Crystal & Symmetry & Functional & Remark & Alloy formation enthalpy from the P$\bar{3}$m1 parent compounds Ba$_{3}$Ta$_{2}$CrO$_{9}$ and Ba$_{3}$Nb$_{2}$CrO$_{9}$ [meV atom⁻¹] \\
\hline
Ba3TaNbCrO9 & P3m1 & GGA-PBEsol & doubtful: the cell and its end members may not have kept one structure & -2.170 \\